First-principles data

O atom occupying an interstitial site at the asymmetric Σ23 (5 1̄4 3)/(5̄ 1̄3 6) interface between bcc Mo grains misoriented by 40.5°, site ranked 8 of 86 from the most stable by a learned potential, 0.66 solute atoms per nm² by r2SCAN + Landauer transport (remark: this method missed its lab check on pure metals' clean boundaries) → RA_doped − RA_clean 0.097 fΩ m², Sharvin-corrected specific resistance 1.02 fΩ m², R̄ (incident from (5 1̄4 3) grain) 55.8 %, R̄ (incident from (5̄ 1̄3 6) grain) 55.2 %, Landauer G/A 0.5419 ×10¹⁵ S/m²